Calculated properties

Within r2SCAN+rVV10, Sm-doped polar orthorhombic ZrO2 (Pca2₁) with Sm on 6.25% of cation sites and charge-compensating vacancies on 1.56% of O sites (zero external stress, random alloy modelled by one Zr30Sm2O63 SQS) (remark: not checked against measurements; 4f levels left out) is found to have a theoretical energy band gap (counting any defect levels) of 3.72 eV.
one Ni atom adsorbed on 2% biaxially tensile-strained free-standing pristine monolayer 1H-MoS2 was studied in HSE06+rVV10 on r2SCAN+rVV10 geometries (remark: the same calculation in r2SCAN+rVV10 missed its lab check), where its binding energy at the global-minimum site with respect to the free atom, positive if bound equals 2.38 eV and its penetration transition-state energy vs. free atom equals 0.21 eV.